## axinite-(Fe) (Ca$_{2}$FeAl$_{2}$HSi$_{4}$BO$_{16}$)
r²SCAN+U results
bulk elastic modulus: 123 GPa

## monoclinic C$_{4}$H$_{6}$Cl$_{2}$CuN$_{2}$O$_{2}$ in Pc
r²SCAN+rVV10 results
mean Bader effective charge Q$_{B}$ of Cu: 1.08 e
mean Bader effective charge Q$_{B}$ of C: 0.75 e
mean Bader effective charge Q$_{B}$ of O: -1.24 e
mean Bader effective charge Q$_{B}$ of N: -1.31 e
mean Bader effective charge Q$_{B}$ of H: 0.38 e
mean Bader effective charge Q$_{B}$ of Cl: -0.63 e